Formula  Case  Method  Remark  Δ_subE_ZPE [kJ mol⁻¹]
solid Pd(C8H11O2)2 (C8H11O2 has SMILES CC(=O)C1=C([O-])CCCC1)  molecular crystal, space group Pbca, Z = 4  rev-vdW-DF2  this method missed its lab check on differences between like compounds  -2.9
sublimation 1/2 Hf2(acac)2(OiPr)6(s) → HfC14H28O5(g)  molecular crystal (hypothetical), prototype: Zr analogue, space group: P-1, f.u. per primitive cell: 1  rev-vdW-DF2  this method missed its lab check on differences between like compounds  -5.2